First-principles data

## gas-phase reaction e + ZrF<sub>2</sub>Cl<sub>2</sub> → ZrF<sub>2</sub>Cl + Cl⁺ + 2e
B2GP-PLYP-D3(BJ)//ωB97X-D3(BJ) results
remark: not checked against measurements
thermochemical threshold energy at 0 K: 17.91 eV